Q: What does DFT-PBEsol give for C40 VSi2 (space group P6222)?
A: The lattice parameter a is 4.521 Å, the lattice constant c is 6.322 Å, the crystal density is 4.767 g cm⁻³, the avg. NN distance rNN is 2.472 Å and the shortest nearest-neighbor distance is 2.465 Å.
As measured, VSi2 (P6222) has a = 4.56, c = 6.36 Å (C40) and a density of 4.5 g/cm³ (hexagonal).

Q: What does DFT (LDA) give for tin-site bismuth in SnGeSeTe (space group Pmn2₁, #31) (under -3% of biaxial strain in the (010) plane (on the ordered crystal's own axes), 25% Bi)?
A: The calculated energy of the lowest unoccupied state relative to the highest occupied state is 0.000 eV.

Q: What does DFT-PBE give for the (11-20) surface of InGa2AsSb2 (space group P3m1) (6.6 Å film)?
A: The avg. NN distance rNN is 2.622 Å, the distance between the top and bottom atomic planes of the slab is 5.302 Å and the shortest nearest-neighbor distance is 2.469 Å.

Task: estimate the DFT (r2SCAN) result for a sheet of CdP₂SnS₆ (space group R-3, #148) (1 layer).
Answer: electron affinity χ 3.70 eV

Q: What does MACE-MPA-0 (machine-learned potential) give for Li₂NbBiO₆ (space group R3, #146)?
A: The bulk modulus is 75 GPa.

Q: What does DFT-PBEsol give for a (010)-oriented surface of In₂GaPAs₂ (space group Imm2, #44) (6.2 Å film)?
A: The γ_surf is 0.67 J m-2.

Q: What does HSE06@PBE give for the (10-10) surface of wurtzite ZnSe (space group P63mc) (13.8 Å film)?
A: The calculated Eg^dir is 2.659 eV.
Experiment gives bulk ZnSe (wurtzite, P63mc) a band gap of 2.83 eV (300 K, direct).

Task: estimate the LAK result for magnesium-site silver (site 1 of 4) in LiMg₇ (space group P-6m2, #187) (1 in 28) (remark: doubtful: it includes the strain energy of another functional's geometry).
Answer: energy of substitution -0.10 eV